Task: estimate the DFT (r2SCAN) result for a (010) slab of orthorhombic V3C2 (No. 63) (4.6 Å film).
Answer: surface energy 3.87 J/m2

Q: What does r2SCAN+SOC give for a (100) slab of tetragonal Zr2Sb (No. 139) (4.1 Å film) (remark: doubtful: it includes the strain energy of another functional's geometry)?
A: The surface energy is 1.56 J/m2.

Q: What does hybrid DFT (HSE06) give for a (001) slab of tetragonal IrSr2N2 (No. 139) (18.6 Å film) (remark: doubtful: it includes the strain energy of another functional's geometry)?
A: The surface energy is 0.71 J/m2.

Q: What does DFT-LDA give for a (100) slab of tetragonal Zr2N2O (No. 139) (10.0 Å film) (remark: doubtful: it includes the strain energy of another functional's geometry)?
A: The surface energy is 1.30 J/m2.

Task: estimate the PET-MAD-S 1.6 (machine-learned potential) result for the (001) surface of CaAuAl2 (Cmcm) (10.5 Å film).
Answer: surface energy 1.37 J/m2

Q: What does DFT (r2SCAN) give for a (110) slab of cubic MnV3 (No. 225) (4.1 Å film)?
A: The surface energy is 2.88 J/m2.

Q: What does SevenNet-l3i5 (machine-learned potential) give for a (110) slab of cubic Ga2CoRu (No. 225) (4.1 Å film)?
A: The surface energy is 1.53 J/m2.

Q: What does DFT (PBEsol) give for a (100) slab of tetragonal NbTiGe (No. 129) (10.8 Å film)?
A: The surface energy is 2.38 J/m2.

Q: What does r2SCAN+SOC give for a (11-20) slab of rhombohedral AuMgBa2 (No. 160) (19.0 Å film) (remark: doubtful: it includes the strain energy of another functional's geometry)?
A: The surface energy is 0.46 J/m2.

Task: estimate the DFT-LDA result for a (010) slab of monoclinic Zr2YCa3N6 (No. 12) (5.0 Å film) (remark: doubtful: it includes the strain energy of another functional's geometry).
Answer: surface energy 2.70 J/m2

Task: estimate the r2SCAN+rVV10 result for a (100) slab of monoclinic CuFeZr3 (No. 12) (15.7 Å film) (remark: doubtful: it includes the strain energy of another functional's geometry).
Answer: surface energy 2.01 J/m2

Task: estimate the MS0 result for the (110) surface of MnP-type PtGe (Pnma) (9.4 Å film) (remark: doubtful: it includes the strain energy of another functional's geometry).
Answer: surface energy 1.43 J/m2